Task: estimate the r2SCAN result for ZnCm2(SO4)2(TeO3)2 (P-1).
Answer: total magnetization 0.00 μB per formula unit